{"formula": "Gd2Ni2In", "sg": "No. 65", "case": "(010) facet, outermost layer half a plane of In, subsurface Gd", "xc": "DFT (r2SCAN)", "magnetization integrated within the sphere around each topmost Gd atom [Bohr magnetons]": 7.09}